According to PET-OMat-S (machine-learned potential), SrCu<sub>2</sub>O<sub>3</sub> (space group Cmmm, orthorhombic) has a lowest zone-center optical phonon frequency (negative if imaginary) of 78.17 cm⁻¹.
According to MACE-MPA-0 (machine-learned potential), RuCoPtSi6 (space group I4mm) has a lowest zone-center optical phonon frequency (negative if imaginary) of 77.59 cm⁻¹.
According to r²SCAN, In2AsSb (space group P3m1) has a lowest zone-center optical phonon frequency (negative if imaginary) of 35.53 cm⁻¹.
According to MACE-MPA-0 (machine-learned potential), SnSiO4 (space group P-6m2) has a lowest zone-center optical phonon frequency (negative if imaginary) of -133.2 cm⁻¹.
According to GGA-PBE, Cs<sub>2</sub>AuInBr<sub>6</sub> (space group Fm-3m, cubic) (remark: doubtful) has a lowest zone-center optical phonon frequency (negative if imaginary) of -36.09 cm⁻¹.
According to PET-OMAD-S (machine-learned potential), PbSn<sub>4</sub>S<sub>5</sub> (space group I4/mmm, tetragonal) has a lowest zone-center optical phonon frequency (negative if imaginary) of 12.24 cm⁻¹.
According to EAM (force field), WMo (space group Cmmm) (-0.75% biaxial strain in the (010) plane) has a lowest zone-center optical phonon frequency (negative if imaginary) of 156.3 cm⁻¹.
At the PET-OMat-S (machine-learned potential) level, NaAlSi (space group P4/nmm, tetragonal) (+0.5% biaxial strain in the (110) plane) shows a lowest zone-center optical phonon frequency (negative if imaginary) of 111.3 cm⁻¹.